{"compound": "Mn3Co", "space_group": "Pm-3m", "method": "LDA", "remark": "doubtful", "C44 [GPa]": 245.6, "Poisson's ratio ν_H in the Hill approximation": 0.283, "aggregate compressional wave velocity V_P [km/s]": 7.735, "v_t (polycrystal) [km/s]": 4.258, "Θ_D (elastic) [K]": 657.1}